First-principles data

compound; symmetry; theory; result
lanthanum platinum oxide (La4Pt6O19); I23; r2SCAN meta-GGA; "magnetic polarization J 0.063 T; Fermi-level spin polarization -99 %"
Fe-Co compound Fe4Co; I4/m; r2SCAN meta-GGA; "magnetic polarization J 2.51 T; Fermi-level spin polarization -47 %"
Zr3Ti2Cu3; Immm; r2SCAN meta-GGA; "magnetic polarization J 0.039 T; Fermi-level spin polarization -21 %"
Mn-Ni-Al compound MnNi14Al; P4/mmm; r2SCAN meta-GGA; "magnetic polarization J 0.83 T; Fermi-level spin polarization -70 %"
potassium actinium uranium sulfide (K2Ac2US6); C2/m; r2SCAN+rVV10; magnetic polarization J 0.067 T
manganese chromium silicide (Mn2CrSi); Fm-3m; r2SCAN meta-GGA; "magnetic polarization J 0.84 T; Fermi-level spin polarization -58 %"
yttrium uranium nitride (Y5UN6); C2/m; r2SCAN meta-GGA; "magnetic polarization J 0.069 T; Fermi-level spin polarization 12 %"
Rb3Ba2PuO6; C2/m; r2SCAN+U; magnetic polarization J 0.14 T
V-Fe-Au compound V2Fe2Au; P4/mbm; r2SCAN meta-GGA; "magnetic polarization J 0.15 T; Fermi-level spin polarization -55 %"
C4H8Cl2CoO2; C2/c; r2SCAN+rVV10; magnetic polarization J 0.20 T
Hf-Fe compound Hf2Fe7; C2/m; r2SCAN meta-GGA; "magnetic polarization J 1.48 T; Fermi-level spin polarization -14 %"
W2MnB2; Immm; r2SCAN meta-GGA; "magnetic polarization J 0.45 T; Fermi-level spin polarization -3 %"